Computed values

With ωB97M-V/SMD//B3LYP-D4 with 12 explicit outer waters plus a DLPNO-CCSD(T) correction found without them, we obtain for [Bi(NH3)(H2O)7]³⁺ + NH3 ⇌ [Bi(NH3)2(H2O)6]³⁺ + H2O in water (remark: the same calculation in ωB97M-V/SMD missed its lab check; the method's mean absolute error on like measurements is 2.3 log units) a log10 of the binding constant at 25 °C of 2.7.

With ωB97M-V/SMD//B3LYP-D4 with no outer waters, we obtain for the aqueous equilibrium [Pb(H2O)6]²⁺ + Cl⁻ ⇌ [PbCl(H2O)3]⁺ + 3 H2O (remark: this method missed its lab check; the method's mean absolute error on like measurements is 8.1 log units) a log10 of the binding constant at 25 °C of 10.3 and a standard Gibbs energy of reaction at 25 °C of -59.0 kJ/mol.

With ωB97M-V/SMD//B3LYP-D4 with 12 explicit outer waters plus a DLPNO-CCSD(T) correction found without them, we obtain for the aqueous equilibrium [In(H2O)6]³⁺ + N2H4 ⇌ [In(N2H5)(OH)(H2O)4]³⁺ + H2O (ligand, in any protonation state: hydrazine) (remark: the same calculation in ωB97M-V/SMD missed its lab check; the method's mean absolute error on like measurements is 2.3 log units) a log10 of the binding constant at 25 °C of 2.3.

Calculations on the solution-phase equilibrium C2O4²⁻ + [Mg(H2O)6]²⁺ ⇌ [Mg(C2O4)(H2O)4]⁰ + 2 H2O (solvent: water) (ligand, in any protonation state: oxalate) with ωB97M-V/SMD//B3LYP-D4 with no outer waters (remark: this method missed its lab check; the method's mean absolute error on like measurements is 8.1 log units) yield a log10 of the binding constant at 25 °C of 12.3 and a standard Gibbs energy of reaction at 25 °C of -70.0 kJ/mol.

Calculations on the aqueous equilibrium [FeF5(H2O)]²⁻ + F⁻ ⇌ [FeF6]³⁻ + H2O with PBE0-D3(BJ)/SMD//B3LYP-D4 with 12 explicit outer waters (remark: the same calculation in ωB97M-V/SMD missed its lab check; the method's mean absolute error on like measurements is 2.2 log units) yield a log10 of the binding constant at 25 °C of -2.6.

With r²SCAN-D4/SMD//B3LYP-D4 with no outer waters, we obtain for the solution-phase equilibrium HPO4²⁻ + [Pb(H2O)6]²⁺ ⇌ [Pb(HPO4)(H2O)3]⁰ + 3 H2O (solvent: water) (ligand, in any protonation state: phosphate) (remark: the same calculation in ωB97M-V/SMD missed its lab check; the method's mean absolute error on like measurements is 8.8 log units) a log10 of the binding constant at 25 °C of 16.4.

Calculations on the aqueous equilibrium [Ti(H2O)6]³⁺ + Cl⁻ ⇌ [TiCl(H2O)5]²⁺ + H2O with ωB97M-V/SMD//B3LYP-D4 with no outer waters (remark: this method missed its lab check; the method's mean absolute error on like measurements is 8.1 log units) yield a log10 of the binding constant at 25 °C of 11.1 and a standard Gibbs energy of reaction at 25 °C of -63.1 kJ/mol.

Calculations on the aqueous equilibrium [Ru(NH3)2(H2O)4]³⁺ + NH3 ⇌ [Ru(NH3)3(H2O)3]³⁺ + H2O with ωB97M-V/SMD//B3LYP-D4 with 12 explicit outer waters (remark: this method missed its lab check; the method's mean absolute error on like measurements is 1.8 log units) yield a log10 of the binding constant at 25 °C of 6.1 and a standard Gibbs energy of reaction at 25 °C of -34.6 kJ/mol.

With r²SCAN-D4/SMD//B3LYP-D4 with 12 explicit outer waters, we obtain for the reaction of [Al(H2O)6]³⁺ with H2NSO3⁻ in water to give [Al(H2NSO3)(H2O)5]²⁺ and H2O (ligand, in any protonation state: sulfamate) (remark: the same calculation in ωB97M-V/SMD missed its lab check; the method's mean absolute error on like measurements is 1.9 log units) a log10 of the binding constant at 25 °C of -1.6.

With r²SCAN-D4/SMD//B3LYP-D4 with no outer waters, we obtain for [Cd(H2O)7]²⁺ + C6H5N3 = [Cd(C6H5N3)(H2O)5]²⁺ + 2 H2O (aqueous) (ligand, in any protonation state: benzotriazole) (remark: the same calculation in ωB97M-V/SMD missed its lab check; the method's mean absolute error on like measurements is 8.8 log units) a log10 of the binding constant at 25 °C of 0.1.

With ωB97M-V/SMD//B3LYP-D4 with 12 explicit outer waters plus a DLPNO-CCSD(T) correction found without them, we obtain for F⁻ binding to [Co(H2O)6]³⁺ in water to give [CoF(H2O)5]²⁺ and H2O (remark: the same calculation in ωB97M-V/SMD missed its lab check; the method's mean absolute error on like measurements is 2.3 log units) a log10 of the binding constant at 25 °C of 7.4.

With r²SCAN-D4/SMD//B3LYP-D4 with 12 explicit outer waters, we obtain for the anation of [BiCl4(H2O)2]⁻ by Cl⁻ to [BiCl5(H2O)]²⁻ in aqueous media (leaving group H2O) (remark: the same calculation in ωB97M-V/SMD missed its lab check; the method's mean absolute error on like measurements is 1.9 log units; a species may have a lower form) a log10 of the binding constant at 25 °C of -2.4.

Calculations on [Ga(H2O)6]³⁺(aq) + C3H6NO3⁻(aq) ⇌ [Ga(C3H6NO3)(H2O)4]²⁺(aq) + 2 H2O (ligand, in any protonation state: L-serinate) with r²SCAN-D4/SMD//B3LYP-D4 with 12 explicit outer waters (remark: the same calculation in ωB97M-V/SMD missed its lab check; the method's mean absolute error on like measurements is 1.9 log units) yield a log10 of the binding constant at 25 °C of 9.5.

Calculations on the aqueous-phase conversion of [Ru(H2O)6]³⁺ to [Ru(C2O4)(H2O)4]⁺ by uptake of C2O4²⁻ and loss of 2 H2O (ligand, in any protonation state: oxalate) with r²SCAN-D4/SMD//B3LYP-D4 with no outer waters (remark: the same calculation in ωB97M-V/SMD missed its lab check; the method's mean absolute error on like measurements is 8.8 log units) yield a log10 of the binding constant at 25 °C of 28.2.

With r²SCAN-D4/SMD//B3LYP-D4 with no outer waters, we obtain for [Mn(H2O)6]²⁺ + C2H8N2 = [Mn(C2H8N2)(H2O)4]²⁺ + 2 H2O (aqueous) (ligand, in any protonation state: ethylenediamine) (remark: the same calculation in ωB97M-V/SMD missed its lab check; the method's mean absolute error on like measurements is 8.8 log units) a log10 of the binding constant at 25 °C of 8.5.

Calculations on the aqueous equilibrium [Pt(H2O)4]²⁺ + Cl⁻ ⇌ [PtCl(H2O)3]⁺ + H2O with ωB97M-V/SMD//B3LYP-D4 with no outer waters (remark: this method missed its lab check; the method's mean absolute error on like measurements is 8.1 log units) yield a log10 of the binding constant at 25 °C of 17.0 and a standard Gibbs energy of reaction at 25 °C of -96.9 kJ/mol.

With DLPNO-CCSD(T)/CBS//B3LYP-D4 plus ωB97M-V/SMD solvation with no outer waters, we obtain for the aqueous equilibrium [In(HO2)(H2O)5]²⁺ + HO2⁻ ⇌ [In(HO2)2(H2O)5]⁺ (ligand, in any protonation state: peroxide) (remark: the same calculation in ωB97M-V/SMD missed its lab check; the method's mean absolute error on like measurements is 9.5 log units) a log10 of the binding constant at 25 °C of 12.5.

Calculations on the uptake of dissolved C6H5N3 by the aqueous [Au(H2O)2]⁺ cation to form [Au(C6H5N3)(H2O)]⁺ with loss of one H2O (ligand, in any protonation state: benzotriazole) with PBE0-D3(BJ)/SMD//B3LYP-D4 with 12 explicit outer waters (remark: the same calculation in ωB97M-V/SMD missed its lab check; the method's mean absolute error on like measurements is 2.2 log units) yield a log10 of the binding constant at 25 °C of 9.9.

Calculations on the aqueous equilibrium [Ru(H2O)6]³⁺ + C5H7O2⁻ ⇌ [Ru(C5H7O2)(H2O)4]²⁺ + 2 H2O (ligand, in any protonation state: acetylacetonate) with ωB97M-V/SMD//B3LYP-D4 with no outer waters (remark: this method missed its lab check; the method's mean absolute error on like measurements is 8.1 log units) yield a log10 of the binding constant at 25 °C of 29.1 and a standard Gibbs energy of reaction at 25 °C of -166.0 kJ/mol.

With PBE0-D3(BJ)/SMD//B3LYP-D4 with no outer waters, we obtain for the aqueous equilibrium [SnCl3]⁻ + Cl⁻ ⇌ [SnCl4]²⁻ (remark: the same calculation in ωB97M-V/SMD missed its lab check; the method's mean absolute error on like measurements is 8.8 log units) a log10 of the binding constant at 25 °C of -1.9.

With PBE0-D3(BJ)/SMD//B3LYP-D4 with 12 explicit outer waters, we obtain for [Ir(NH3)3(H2O)3]³⁺ + NH3 ⇌ [Ir(NH3)4(H2O)2]³⁺ + H2O in water (remark: the same calculation in ωB97M-V/SMD missed its lab check; the method's mean absolute error on like measurements is 2.2 log units) a log10 of the binding constant at 25 °C of 9.2.

Calculations on [Cd(H2O)7]²⁺ + C3H2O4²⁻ = [Cd(C3H2O4)(H2O)6] + H2O (aqueous) (ligand, in any protonation state: malonate) with ωB97M-V/SMD//B3LYP-D4 with no outer waters (remark: this method missed its lab check; the method's mean absolute error on like measurements is 8.1 log units) yield a log10 of the binding constant at 25 °C of 8.6 and a standard Gibbs energy of reaction at 25 °C of -48.9 kJ/mol.

With PBE0-D3(BJ)/SMD//B3LYP-D4 with 12 explicit outer waters, we obtain for the reaction of [Fe(H2O)6]³⁺ with CH3O3S⁻ in water to give [Fe(CH3O3S)(H2O)5]²⁺ and H2O (ligand, in any protonation state: methanesulfonate) (remark: the same calculation in ωB97M-V/SMD missed its lab check; the method's mean absolute error on like measurements is 2.2 log units) a log10 of the binding constant at 25 °C of 2.8.

With LC-ωPBE-D3(BJ)/SMD//B3LYP-D4 with no outer waters, we obtain for the aqueous equilibrium [Fe(H2O)6]³⁺ + C6H5O3⁻ ⇌ [Fe(C6H5O3)(H2O)4]²⁺ + 2 H2O (ligand, in any protonation state: maltolate) (remark: the same calculation in ωB97M-V/SMD missed its lab check; the method's mean absolute error on like measurements is 8.8 log units) a log10 of the binding constant at 25 °C of 30.6.

Calculations on the reaction of [Ru(H2O)6]³⁺ with NO3⁻ in water to give [Ru(NO3)(H2O)5]²⁺ and H2O (ligand, in any protonation state: nitrate) with ωB97M-V/SMD//B3LYP-D4 with no outer waters (remark: this method missed its lab check; the method's mean absolute error on like measurements is 8.1 log units) yield a log10 of the binding constant at 25 °C of 6.3 and a standard Gibbs energy of reaction at 25 °C of -36.0 kJ/mol.

With LC-ωPBE-D3(BJ)/SMD//B3LYP-D4 with no outer waters, we obtain for [Ru(C3H4N2)(H2O)5]³⁺ + C3H4N2 ⇌ [Ru(C3H4N2)2(H2O)4]³⁺ + H2O in water (ligand, in any protonation state: imidazole) (remark: the same calculation in ωB97M-V/SMD missed its lab check; the method's mean absolute error on like measurements is 8.8 log units) a log10 of the binding constant at 25 °C of 12.4.

Calculations on the reaction of [Al(H2O)6]³⁺ with C2F3O2⁻ in water to give [Al(C2F3O2)(H2O)5]²⁺ and H2O (ligand, in any protonation state: trifluoroacetate) with ωB97M-V/SMD//B3LYP-D4 with 12 explicit outer waters (remark: this method missed its lab check; the method's mean absolute error on like measurements is 1.8 log units) yield a log10 of the binding constant at 25 °C of 2.1 and a standard Gibbs energy of reaction at 25 °C of -12.0 kJ/mol.

Calculations on the complexation equilibrium [Hg(H2O)6]²⁺ + C6H4N3⁻ ⇌ [Hg(C6H5N3)(OH)(H2O)]⁺ + 4 H2O in water (ligand, in any protonation state: benzotriazole) with ωB97M-V/SMD//B3LYP-D4 with 12 explicit outer waters (remark: this method missed its lab check; the method's mean absolute error on like measurements is 1.8 log units) yield a log10 of the binding constant at 25 °C of 8.4 and a standard Gibbs energy of reaction at 25 °C of -48.2 kJ/mol.

Calculations on Cl⁻ coordination to aqueous [Zn(H2O)6]²⁺ forming [ZnCl(H2O)5]⁺ and releasing H2O with ωB97M-V/SMD//B3LYP-D4 with 12 explicit outer waters (remark: this method missed its lab check; the method's mean absolute error on like measurements is 1.8 log units) yield a log10 of the binding constant at 25 °C of 0.3 and a standard Gibbs energy of reaction at 25 °C of -1.8 kJ/mol.

With PBE0-D3(BJ)/SMD//B3LYP-D4 with 12 explicit outer waters, we obtain for the aqueous equilibrium [Fe(H2O)6]³⁺ + NO2⁻ ⇌ [Fe(NO2)(H2O)5]²⁺ + H2O (ligand, in any protonation state: nitrite) (remark: the same calculation in ωB97M-V/SMD missed its lab check; the method's mean absolute error on like measurements is 2.2 log units) a log10 of the binding constant at 25 °C of -0.3.

With ωB97M-V/C-PCM//B3LYP-D4 with no outer waters, we obtain for [Cu(H2O)6]²⁺ + C2H7NO = [Cu(C2H7NO)(H2O)4]²⁺ + 2 H2O (aqueous) (ligand, in any protonation state: ethanolamine) (remark: the same calculation in ωB97M-V/SMD missed its lab check) a log10 of the binding constant at 25 °C of 12.1.

With PBE0-D3(BJ)/SMD//B3LYP-D4 with no outer waters, we obtain for the aqueous-phase ligand substitution step [Zn(C3H4N2)(H2O)5]²⁺ + C3H4N2 ⇄ [Zn(C3H4N2)2(H2O)4]²⁺ + H2O (ligand, in any protonation state: pyrazole) (remark: the same calculation in ωB97M-V/SMD missed its lab check; the method's mean absolute error on like measurements is 8.8 log units) a log10 of the binding constant at 25 °C of 1.9.